{"compound": "WMoTe4", "system": "sheet, +1.6% biaxial strain in its plane", "method": "HSE06@PBE", "computed Eg [eV]": 1.53}
{"compound": "Mn2Co2N", "space_group": "Cmmm, #65", "system": "sheared by +4.5% between the [010] and [100] axes", "method": "HSE06", "computed Eg [eV]": 0.00}
{"compound": "orthorhombic CaTiO3", "space_group": "Pnma", "system": "-0.5% uniaxial strain along [001]", "method": "r2SCAN", "computed Eg [eV]": 2.91, "experiment": "unstrained CaTiO3 (Pnma): band gap = 3.62 eV"}
{"compound": "SbB2N3", "space_group": "P63/mmc, #194", "method": "HSE06", "computed Eg [eV]": 0.00}
{"compound": "Ti4Ta3VC8", "space_group": "C2/m, #12", "method": "r2SCAN+rVV10", "computed Eg [eV]": 0.00}
{"compound": "ordered Cd0.5Zn0.5S", "space_group": "P-6m2, #187", "method": "HSE06@PBE", "computed Eg [eV]": 0.99}
{"compound": "ZnSiO3", "space_group": "Ibam, #72", "system": "+1% (100) biaxial strain", "method": "PBEsol", "computed Eg [eV]": 3.38}
{"compound": "ZrHfO4", "space_group": "P-4m2", "method": "PBE0@PBE", "computed Eg [eV]": 7.00}